First-principles data

Compound	Symmetry	Functional	Result
TiPt8	I4/mmm	PBEsol with spin–orbit coupling	Eliashberg coupling constant λ 0.32; percentage of the electron-phonon coupling constant λ from the three lowest branches 19 %; critical temperature for superconductivity 0.00 K; superconducting Tc from anisotropic theory 0.00 K; electronic specific heat coefficient γ including electron-phonon enhancement 27 mJ/(K² mol of formula units); Fermi-level density of states g(E_F) summed over spin 0.96 per eV per atom
Li3NbO4	Pmn21	r2SCAN	powder d_eff 1.01 pm/V; largest second-harmonic generation d coefficient for all-parallel polarisations 1.17 pm/V; Miller δ 0.114 pm/V